interstitial Rb in a-SiCN:H with 39 at.% H, EF = Eg/2 above the VBM by r2SCAN meta-GGA (remark: not checked against measurements; the glass is a bond-switching model) -> most stable charge state 1 e
baddeleyite-type HfO₂, substitutional nitrogen impurity at the oxygen site, ground-state configuration in each charge state by r2SCAN meta-GGA (remark: not checked against measurements) -> relaxation volume (charge +4, Fermi level at the valence band top) 8.6 Å³, relaxation volume (charge +4, Fermi level at the conduction band bottom) 12.1 Å³
amorphous indium-zinc oxide (1:3 In:Zn), O atom (bonded to 2 In and 2 Zn; 2.96 Å from the defect) at interstitial H (charge -1; as a hydroxyl; nearest metals Zn at 2.3 Å, Zn at 2.5 Å, Zn at 2.6 Å, In at 2.7 Å and Zn at 3.0 Å) by LAK on r2SCAN geometries (remark: such values missed their lab check; a learned potential made the glass; it may ionize in a larger cell; metals trap two of the electrons, and in HSE06 such forms are almost never as stable as charge +1) -> quadrupole coupling C_Q of ¹⁷O 1.33 MHz
CH₃C(CH₃)NC(CH₃)(O)O* → CH₃C(CH₃)N* + CH₃C(O)O* on Cu(111) by harmonic transition-state theory on optB88-vdW//rev-vdW-DF2 (remark: the same calculation in rev-vdW-DF2 missed its lab check on barriers) -> log10 of the forward rate constant in s⁻¹ (200 °C) 10.4, log10 of the forward rate constant in s⁻¹ (300 °C) 10.8, log10 of the forward rate constant in s⁻¹ (400 °C) 11.1, log10 of the backward rate constant in s⁻¹ (300 °C, per site at unit coverages) -2.7
O₃ on amorphous SiO₂ with 4.1 Si-CH₃ groups/nm², molecular adsorption, coverage 0.69 nm⁻² by ωB97M-V//r2SCAN+rVV10 (remark: not checked against measurements; one small patch, and a learned potential made the glass; at best metastable, as a reacted form is lower in r2SCAN+rVV10) -> adsorption energy (negative if bound) -0.34 eV
reaction Mo(CH2CHCH2)Cp(CO)2* → Mo(cyclo[CCHCHCHCH])(CH2CHCH2)(CO)2* + H* on Mo(321) by harmonic transition-state theory on rev-vdW-DF2 (remark: this method missed its lab check on barriers; a lower path, on which other bonds change too, may exist; the barrier may be far too high, as the path may not begin at the reactant's lowest pose) -> log10 of the forward rate constant in s⁻¹ (200 °C) -9.4, log10 of the forward rate constant in s⁻¹ (300 °C) -5.3, log10 of the forward rate constant in s⁻¹ (400 °C) -2.3, log10 of the backward rate constant in s⁻¹ (300 °C, per site at unit coverages) -14.9, log10 of the reaction probability per collision from the gas (300 °C) 0.0
bare β-Si3N4(0001), surface N atom (bonded to 2 Si, and to Si of the adsorbate; 0.1 Å below the adsorbate-free surface's top heavy atom) beside reacted SiMe3(NMe2) (split into C4H11NSi (on N and Si), H (on N) and CH3 (on Si)), coverage 0.67 per nm² by r2SCAN on r2SCAN+rVV10 geometries (remark: the surface is metastable, as it has a lower form; other products may be lower) -> Bader charge of N (ground state) -2.28 e, Bader charge of N (with the core hole, counting its charge) -1.71 e
a-InGaZnO₄ at a low density of 4.75 g/cm³, O atom (bonded to 2 In and 1 Ga; 3.90 Å from the defect) at interstitial H (charge +1; as a hydroxyl; nearest metals Ga at 2.4 Å, In at 2.7 Å, Ga at 3.3 Å, Zn at 3.5 Å and Ga at 3.7 Å) by r2SCAN meta-GGA (remark: not checked against measurements; a learned potential made the glass; without the cell's charged background, about 0.2 eV higher per unit of positive charge; with the core hole its sign may differ) -> initial-state O 1s binding-energy shift (relative to its element's mean in the defect-free film) -0.06 eV, initial-state O 1s binding-energy shift (relative to the same atom without the defect) 0.32 eV
bare Ru(0001) surface, reaction Ti(NMe2)4 → Ti(NMe2)3* + NMe2* (Ti(NMe2)4 = tetrakis(dimethylamido)titanium) at a full inhibitor layer of acetylacetone (enol) (bound by Hacac → C5H7O2* + ½ H2; 2.5 per nm²), 10 Pa gas pressure, 1.57 nm² cell by transition-state theory on optB88-vdW//r2SCAN+rVV10 (remark: not checked against measurements; from a constrained structure, not a true saddle; the inhibitors move aside, over an unknown barrier; with estimated vibrations) -> log10 of the rate constant of the reaction from the adsorbed state in s⁻¹ (250 °C) -13.6
reaction C₂HF₃(g) + e⁻ → C₂F₃(g) + H⁻(g), parent molecule: trifluoroethylene by CCSD(T)//ωB97X-D3(BJ) (remark: not checked against measurements) -> thermochemical threshold energy at 0 K 4.30 eV
Al(N(CH₃)₂)2F surface species on the (Al,Ir)-terminated IrAl(110) facet by r2SCAN+rVV10//rev-vdW-DF2 (remark: the same calculation in rev-vdW-DF2 missed its lab check) -> adsorption energy (negative if bound) -3.22 eV, formation energy (against Al(s), CH4(g), NH3(g), HF(g) and H2(g)) -0.77 eV
Al on Pt(111) in pseudomorphic registry by DFT (PBEsol) (remark: the same calculation in r2SCAN+rVV10 missed its lab check on wetting) -> energy per atom to add monolayer 1 from the unstrained bulk metal (negative if it wets) -1.12 eV, energy per atom to add monolayer 2 from the unstrained bulk metal -0.17 eV, energy per atom to add monolayer 3 from the unstrained bulk metal 0.06 eV, change in surface energy from the first monolayer, against the bulk metal -2.69 J/m², binding energy per atom of the first monolayer against free atoms (positive if bound) 4.93 eV, energy per atom to bury the first monolayer under the substrate's top layer -1.07 eV
N dangling bond (backed by three Ga) near the interface of SiO₂ on the polar faces of GaN, 1.0 Å into the GaN from interface 2, the N face, (000-1), of GaN against SiO2, total charge 0, reaction: N• + H2 → N-H + H by HISS (remark: one path at one site in one model; the products have a lower arrangement; not checked against measurements) -> reverse barrier 1.17 eV
baddeleyite (ZrO₂), substitutional copper impurity at the zirconium site, charge +2, spin 3/2, about C1 symmetry, nucleus: O with 2 Zr at 2.08 to 2.11 Å and 1 O at 2.28 Å, 2.73 Å from the atom with the most spin by HSE06 hybrid DFT (remark: a lower, rearranged state exists; the ground state is unsure) -> principal ¹⁷O hyperfine value (smallest in size) 21.5 MHz, principal ¹⁷O hyperfine value (middle in size) 22.1 MHz, principal ¹⁷O hyperfine value (largest in size) -91.0 MHz, core-polarization part of the isotropic ¹⁷O hyperfine coupling 32.7 MHz
formation of [Co(C₃H₃NS)(H₂O)₅]²⁺ from [Co(H₂O)₆]²⁺ and C₃H₃NS in aqueous solution with release of H₂O, ligand, in any protonation state: thiazole by PBE0-D3(BJ)/SMD//B3LYP-D4 with no outer waters (remark: the same calculation in ωB97M-V/SMD missed its lab check; the method's mean absolute error on like measurements is 8.8 log units) -> log10 of the binding constant at 25 °C 1.6
amorphous In-Ga-Zn-O (In:Ga:Zn = 3:1:2), O atom (bonded to 2 In and 2 Ga; to 3 In and 1 Ga without the defect; 2.94 Å from the defect) at interstitial H (charge -1; as a hydroxyl; nearest metals Zn at 2.2 Å, In at 2.4 Å, In at 2.6 Å, In at 2.7 Å and Ga at 3.0 Å) by r2SCAN meta-GGA (remark: such values missed their lab check; a learned potential made the glass; metals trap two of the electrons, and in HSE06 such forms are almost never as stable as charge +1) -> quadrupole coupling C_Q of ¹⁷O 4.53 MHz, field-gradient asymmetry η 0.22